Calculated properties

Calculations on a Re_Si center in α-quartz silica (net spin 4 μB at charge -1 and 3 μB at charge -2, in a metastable form at charge -2) with HSE06 (remark: the spin is unsure; one vibration describes it poorly; such barriers missed their lab check, and real ones can be far lower) yield a classical activation energy for electron capture at charge -1, from the CC diagram of 0.27 eV. Calculations on Be_Al–V_Al in w-aluminum nitride (net spin 1 μB at charge +1 and 0 μB at charge 0, in a metastable form at charge +1) with HSE06 (remark: the same atoms are lower as another defect; may be a broken-symmetry spin state; the spin is unsure; from an extrapolated curve; such barriers missed their lab check, and real ones can be far lower) yield a classical thermal barrier for hole capture from the 1D configuration-coordinate model, starting charge state 0 of 0.07 eV and a Marcus barrier for hole capture in charge state 0 of 0.05 eV. With r²SCAN, we obtain for Ni on C's site in C in Fd-3m (net spin 3 μB at charge -1 and 2 μB at charge -2) (remark: the carrier changes its orbital on the way; from an extrapolated curve; such barriers missed their lab check, and real ones can be far lower) a classical activation energy for electron capture at charge -1, from the CC diagram of 0.01 eV. Calculations on an Ag_Ga center in IGZO (InGaZnO4) in P2/m (with its cations ordered, net spin 1 μB at charge -1 and 0 μB at charge -2) with r²SCAN (remark: one charge would lose its carrier to a band; such barriers missed their lab check, and real ones can be far lower) yield a classical activation energy for electron capture at charge -1, from the CC diagram of 0.35 eV, an electron capture barrier from Marcus theory (initial charge state -1) of 0.34 eV and a Marcus barrier for hole capture in charge state -2 of 0.25 eV. With HSE06, we obtain for Al on In's site in bixbyite In2O3 in Ia-3 (on the In site with 6 O neighbours at a mean 2.18 Å, net spin 1 μB at charge +1 and 0 μB at charge 0, in a metastable form at charge +1) (remark: the host also self-traps holes; from an extrapolated curve; such barriers missed their lab check, and real ones can be far lower) a classical thermal barrier for hole capture from the 1D configuration-coordinate model, starting charge state 0 of 0.07 eV and a Marcus barrier for hole capture in charge state 0 of 0.10 eV. With r²SCAN, we obtain for S_Si–V_Si in diamond cubic silicon in Fd-3m (net spin 1 μB at charge +1 and 0 μB at charge 0) (remark: the spin is unsure; a lower electronic state was found; the carrier changes its orbital on the way; from an extrapolated curve; such barriers missed their lab check, and real ones can be far lower) a classical activation energy for electron capture at charge +1, from the CC diagram of 0.05 eV and a classical thermal barrier for hole capture from the 1D configuration-coordinate model, starting charge state 0 of 0.08 eV. Calculations on an Al_Zr center in monoclinic zirconia in P2_1/c (net spin 2 μB at charge +1 and 1 μB at charge 0) with r²SCAN (remark: the same atoms are lower as another defect; the host also self-traps holes; from an extrapolated curve; such barriers missed their lab check, and real ones can be far lower) yield a classical thermal barrier for hole capture from the 1D configuration-coordinate model, starting charge state 0 of 0.17 eV and a Marcus barrier for hole capture in charge state 0 of 0.17 eV. With HSE06, we obtain for a Nb_Si center in zinc blende SiGe in F-43m (an ordered alloy, net spin 1 μB at charge 0 and 2 μB at charge -1) (remark: from an extrapolated curve; such barriers missed their lab check, and real ones can be far lower) a classical thermal barrier for hole capture from the 1D configuration-coordinate model, starting charge state -1 of 1.51 eV. Calculations on a Rh_i center in baddeleyite-type hafnium oxide (net spin 1 μB at charge +4 and 0 μB at charge +3) with HSE06 (remark: an unsure charge correction; the host also self-traps holes; such barriers missed their lab check, and real ones can be far lower) yield a classical thermal barrier for hole capture from the 1D configuration-coordinate model, starting charge state +3 of 0.11 eV and a Marcus barrier for hole capture in charge state +3 of 0.11 eV. Calculations on a Ge_N center in wurtzite gallium nitride (net spin 2 μB at charge +3 and 3 μB at charge +2) with r²SCAN (remark: one charge is never the lowest (negative U); the same atoms are lower as another defect; the spin is unsure; a lower electronic state was found; one vibration describes it poorly; one charge would lose its carrier to a band; such barriers missed their lab check, and real ones can be far lower) yield a classical thermal barrier for hole capture from the 1D configuration-coordinate model, starting charge state +2 of 0.72 eV. With r²SCAN, we obtain for a V_As center in zinc blende gallium arsenide (net spin 1 μB at charge 0 and 0 μB at charge -1) (remark: one charge is never the lowest (negative U); one vibration describes it poorly; such barriers missed their lab check, and real ones can be far lower) a classical activation energy for electron capture at charge 0, from the CC diagram of 0.03 eV. Calculations on a Cd_Si center in 4H-silicon carbide (on the hexagonal site of Si, net spin 2 μB at charge 0 and 1 μB at charge -1) with HISS (remark: from an extrapolated curve; such barriers missed their lab check, and real ones can be far lower) yield a classical activation energy for electron capture at charge 0, from the CC diagram of 2.34 eV and a classical thermal barrier for hole capture from the 1D configuration-coordinate model, starting charge state -1 of 0.58 eV. With r²SCAN, we obtain for a Pt_i center in β-silicon nitride (net spin 1 μB at charge -1 and 0 μB at charge -2) (remark: one charge is never the lowest (negative U); such barriers missed their lab check, and real ones can be far lower) a classical activation energy for electron capture at charge -1, from the CC diagram of 0.20 eV, an electron capture barrier from Marcus theory (initial charge state -1) of 0.22 eV, a classical thermal barrier for hole capture from the 1D configuration-coordinate model, starting charge state -2 of 2.45 eV and a Marcus barrier for hole capture in charge state -2 of 1.69 eV. Calculations on interstitial O in alpha-Al2O3 in R-3c (net spin 0 μB at charge 0 and 1 μB at charge -1) with HISS (remark: one charge is never the lowest (negative U); from an extrapolated curve; such barriers missed their lab check, and real ones can be far lower) yield a classical activation energy for electron capture at charge 0, from the CC diagram of 0.05 eV, an electron capture barrier from Marcus theory (initial charge state 0) of 0.01 eV and a Marcus barrier for hole capture in charge state -1 of 0.07 eV. With DD-r²SCAN, we obtain for Sn on Si's site in Si2N2O in Cmc21 (net spin 0 μB at charge 0 and 1 μB at charge -1) (remark: one charge is never the lowest (negative U); one vibration describes it poorly; such barriers missed their lab check, and real ones can be far lower) a classical activation energy for electron capture at charge 0, from the CC diagram of 0.04 eV, an electron capture barrier from Marcus theory (initial charge state 0) of 0.00 eV and a Marcus barrier for hole capture in charge state -1 of 2.37 eV. With r²SCAN, we obtain for a Cu_Hf center in HZO (HfZrO4) in Pc (net spin 3 μB at charge 0 and 2 μB at charge -1) (remark: the same atoms are lower as another defect; the spin is unsure; the host also self-traps holes; from an extrapolated curve; such barriers missed their lab check, and real ones can be far lower) a classical thermal barrier for hole capture from the 1D configuration-coordinate model, starting charge state -1 of 0.08 eV and a Marcus barrier for hole capture in charge state -1 of 0.09 eV. Calculations on Tc replacing Ga in beta-Ga2O3 (Ga site with O coordination number 6 and average bond distance 2.00 Å, supercell moment 3 μB for charge +1, 2 μB for charge 0) with HISS (remark: such barriers missed their lab check, and real ones can be far lower) yield a classical activation energy for electron capture at charge +1, from the CC diagram of 0.05 eV and an electron capture barrier from Marcus theory (initial charge state +1) of 0.05 eV. With DD-r²SCAN, we obtain for an Ag_Zn center in wurtzite zinc oxide in P6_3mc (net spin 1 μB at charge 0 and 0 μB at charge -1) (remark: such barriers missed their lab check, and real ones can be far lower) a classical activation energy for electron capture at charge 0, from the CC diagram of 0.29 eV, an electron capture barrier from Marcus theory (initial charge state 0) of 0.36 eV and a Marcus barrier for hole capture in charge state -1 of 0.17 eV. Calculations on an Y_La center in hexagonal lanthanum oxide in P-3m1 (net spin 1 μB at charge +1 and 0 μB at charge 0) with HSE06 (remark: the host also self-traps holes; from an extrapolated curve; such barriers missed their lab check, and real ones can be far lower) yield a classical thermal barrier for hole capture from the 1D configuration-coordinate model, starting charge state 0 of 0.09 eV and a Marcus barrier for hole capture in charge state 0 of 0.12 eV.